monoclinic Fe$_2$CuAuP$_2$ (space group Cm); r2SCAN+rVV10 (remark: the magnetic order is undecided); magnetization M 0.06 Bohr magnetons per atom
hexagonal Ti$_2$Fe$_3$P (space group P6$_3$/mmc); r²SCAN; calculated energy band gap 0.00 eV
tetragonal ScV$_2$Pd$_4$Sb$_4$ (space group I$\bar{4}$2m); r²SCAN; maximum local magnetic moment 1.97 μB; saturation magnetic polarisation J$_s$ 0.00 T; absolute DOS spin polarization at E$_F$ 0.00 %; ferromagnetic stabilization energy relative to the lowest competing magnetic order -113 meV per magnetic atom
hexagonal Ti$_2$CS (space group P6$_3$/mmc); the RPA on formation and cohesion (on r2SCAN's orbitals) (remark: from hcp Ti); RPA formation energy -1.37 eV per atom